Calculated properties

| compound | symmetry | case | method | result |
|---|---|---|---|---|
| MnPd₂PtNi₄ | P4/mmm | - | LDA | C13 180.3 GPa; C33 265.7 GPa; C44 125.2 GPa; largest atomic spin magnetic moment 3.150 Bohr magnetons; magnetocrystalline anisotropy energy (positive for an easy axis) -0.009 meV atom⁻¹; K_MCA (> 0 for an easy axis) -0.127 MJ/m³ |
| In2Al4As3P3 | P3m1 | - | r2SCAN | C13 39.12 GPa; C33 152.0 GPa; C44 35.85 GPa; Voigt-Reuss-Hill Poisson ratio ν_VRH 0.268; empirical-model Hv 6.253 GPa; polycrystalline longitudinal sound velocity 5.803 km/s |
| MgSc₂Ru | P4/mmm | - | r2SCAN | C13 51.47 GPa; C33 68.70 GPa; C44 53.17 GPa; Voigt-Reuss-Hill Poisson ratio ν_VRH 0.265; polycrystalline longitudinal sound velocity 5.322 km/s; transverse sound velocity vt of the polycrystalline aggregate 3.012 km/s |
| BaYMn₄P₄ | P4/mmm | at 3 GPa | r2SCAN | C13 74.11 GPa; C33 142.7 GPa; C44 78.24 GPa; largest atomic spin magnetic moment 2.047 Bohr magnetons; Voigt-Reuss-Hill Poisson ratio ν_VRH 0.247; polycrystalline longitudinal sound velocity 6.037 km/s |
| Zr₄FeIr₃ | I4/mmm | - | r2SCAN | C13 151.1 GPa; C33 225.6 GPa; C44 55.11 GPa; largest atomic spin magnetic moment 2.225 Bohr magnetons; Voigt-Reuss-Hill Poisson ratio ν_VRH 0.376; polycrystalline longitudinal sound velocity 4.574 km/s |
| Cu₂TeI₆ | R3̄ | - | r2SCAN+D3(BJ) | C13 8.25 GPa; C33 20.98 GPa; C44 5.44 GPa; Voigt-Reuss-Hill Poisson ratio ν_VRH 0.284 |
| Au3Ag | I4/mmm | - | vdW-DF | C13 96.03 GPa; C33 120.0 GPa; C44 36.04 GPa; Voigt-Reuss-Hill Poisson ratio ν_VRH 0.398; polycrystalline longitudinal sound velocity 2.987 km/s; transverse sound velocity vt of the polycrystalline aggregate 1.232 km/s |
| ZnSnS3 | R-3 | - | PBEsol | C13 12.78 GPa; C33 24.32 GPa; C44 4.92 GPa; Voigt-Reuss-Hill Poisson ratio ν_VRH 0.298 |
| SrAu₂ | P6/mmm | on the lattice of BaAu2 | PBEsol | C13 19.69 GPa; C33 40.28 GPa; C44 15.20 GPa; Voigt-Reuss-Hill Poisson ratio ν_VRH 0.354; polycrystalline longitudinal sound velocity 2.426 km/s; transverse sound velocity vt of the polycrystalline aggregate 1.153 km/s |
| Ba₂PdTe | R3̄m | - | r2SCAN | C13 21.92 GPa; C33 45.70 GPa; C44 21.17 GPa; Voigt-Reuss-Hill Poisson ratio ν_VRH 0.272; polycrystalline longitudinal sound velocity 3.075 km/s; transverse sound velocity vt of the polycrystalline aggregate 1.720 km/s |
| ZrPd2In | P4/mmm | - | vdW-DF-cx | C13 106.5 GPa; C33 173.8 GPa; C44 38.92 GPa; Voigt-Reuss-Hill Poisson ratio ν_VRH 0.373; polycrystalline longitudinal sound velocity 4.331 km/s; transverse sound velocity vt of the polycrystalline aggregate 1.950 km/s |
| In₄Al₂P₃As₃ | P3m1 | - | r2SCAN | C13 36.93 GPa; C33 134.9 GPa; C44 30.66 GPa; Voigt-Reuss-Hill Poisson ratio ν_VRH 0.279; empirical-model Hv 5.361 GPa; polycrystalline longitudinal sound velocity 5.037 km/s |
| La3Au3Sb2AsH3 | R3 | - | r2SCAN | C13 46.88 GPa; C33 103.5 GPa; C44 47.36 GPa; Voigt-Reuss-Hill Poisson ratio ν_VRH 0.274; polycrystalline longitudinal sound velocity 3.869 km/s; transverse sound velocity vt of the polycrystalline aggregate 2.160 km/s |
| CrNi₅Cu₂ | I4/mmm | - | PBEsol | C13 182.3 GPa; C33 276.8 GPa; C44 135.9 GPa; largest atomic spin magnetic moment 1.068 Bohr magnetons; Voigt-Reuss-Hill Poisson ratio ν_VRH 0.306; polycrystalline longitudinal sound velocity 6.125 km/s |
| CsLiZnTe2 | I-4m2 | - | r2SCAN | C13 13.37 GPa; C33 33.33 GPa; C44 14.29 GPa; Voigt-Reuss-Hill Poisson ratio ν_VRH 0.232; polycrystalline longitudinal sound velocity 2.948 km/s; transverse sound velocity vt of the polycrystalline aggregate 1.740 km/s |
| InGaMgS4 | R3m | - | PBEsol | C13 62.16 GPa; C33 87.12 GPa; C44 22.75 GPa; Voigt-Reuss-Hill Poisson ratio ν_VRH 0.400; polycrystalline longitudinal sound velocity 4.959 km/s; transverse sound velocity vt of the polycrystalline aggregate 2.024 km/s |